[MACE-MPA-0 (machine-learned potential)] InNbZr2 (space group P4/mmm, #123): V/N = 21.5 Å3/atom